According to PBE+D3(BJ), SbNbCl8 [C2/m, #12] (P = 1 GPa) has a volume of 25.2 Å³/atom. At the PET-OMat-S (machine-learned potential) level, HfTiO4 [C2] (+2% biaxial strain in the (001) plane) shows an energy relative to the unstrained cell of 7.083 meV/atom and a mean in-plane stress, positive in tension of 4.195 GPa. According to DFT-PBEsol, Pb3Ge2Te5 [R-3m] has a volume of 30.2 Å³/atom. At the DFT-PBEsol level, MnSbO3 [R3m, #160] shows a lattice constant a of 5.545 Å, a lattice constant c of 7.042 Å, a density of 5.970 g/cm³, a mean distance to the nearest neighbour of 1.969 Å, a shortest distance from Sb to its first shell of neighbours of 2.075 Å and a longest distance from Sb to its first shell of neighbours of 2.075 Å. According to CHGNet 0.3.0 (machine-learned potential), W2MoSi6 [C222] (+3% biaxial strain in the (001) plane) has a volume of 14.0 Å³/atom. According to PW91, LaSi2 [P6/mmm] has a density of states within about 0.2 eV of the Fermi level of 0.707 states/eV per atom and a mean Fermi velocity of 5.795 10⁵ m/s. According to DFT-PBE, CsTlI2 [P-3m1, #164] has a lowest optical phonon at the zone centre (negative if imaginary) of 24.47 cm⁻¹, a mean electronic relative permittivity of 3.676, a long-wavelength refractive index (mean over directions) of 1.917 and a birefringence (extraordinary less ordinary index) of -0.037. According to DFT-PBEsol, SnGeSeTe [Pmm2, #25] (+0.75% biaxial strain parallel to (001)) has a longest distance from Te to its first shell of neighbours of 3.102 Å and a strain normal to the (001) plane of -0.557 %.